When an Al atom (bonded to 3 O and Al of the surface) of the adsorbed product of the step O-H* + (O)2AlEt* → (O)3Al* + C2H6 (earlier: AlEt3 monomer binds at O-H and loses Et as C2H6, then the grafted group loses Et as C2H6 to another O-H) on α-Al2O3 (0001) (hydroxylated, bridging OH: 15.3 nm⁻²) (coverage 0.73 per nm²) is calculated with HSE06 ΔSCF on r2SCAN+rVV10 geometries (remark: its lab check passed, but had no case like this; its calibration, in a metal, may not carry over; the product may have lower forms), the Al 2p3/2 core ionization energy (relative to the vacuum level of the surface with no adsorbate, calibrated using one experimental peak) is 77.37 eV.
We ran PBEsol ΔSCF on r2SCAN+rVV10 geometries on a surface Al atom (bonded to 9 Al, and to Pt of the adsorbate; level with the adsorbate-free surface's top heavy atom) beside reacted Pt(MeCp)Me3 (split into C3H9Pt (on Al) and C6H7 (on Al)) on Al(111) (clean surface) (coverage 0.91 per nm²) (remark: its lab check passed, but had no case like this; other products may be lower) and found that its Al 2p3/2 binding energy (referenced to the Fermi level, calibrated to one measured line) is 72.74 eV and its Al 2p3/2 binding energy shift relative to the substrate peak is 0.10 eV.